{"formula": "tetragonal Al2NiPt", "sg": "P4/mmm, tetragonal", "xc": "TPSS", "remark": "doubtful: it includes the strain energy of another functional's geometry", "energy relative to the Fm-3m structure [meV/atom]": 22.02}
{"formula": "rhombohedral AuSr2As", "sg": "R-3m, rhombohedral", "xc": "RPA@r2SCAN", "energy relative to the Fm-3m structure [meV/atom]": 57.78}
{"formula": "rhombohedral AuSr2P", "sg": "R3m, rhombohedral", "xc": "r2SCAN+D3(BJ)", "remark": "doubtful: it includes the strain energy of another functional's geometry", "energy relative to the Fm-3m structure [meV/atom]": 62.14}
{"formula": "orthorhombic HfGe", "sg": "Cmcm, orthorhombic", "xc": "HSE12s", "remark": "doubtful: it includes the strain energy of another functional's geometry", "energy relative to the Fm-3m structure [meV/atom]": -23.50}
{"formula": "cubic cesium hexabromohafnate", "case": "initialized in the I4/m phase", "xc": "LDA", "remark": "doubtful: it includes the strain energy of another functional's geometry", "energy relative to the Fm-3m structure [meV/atom]": 0.33}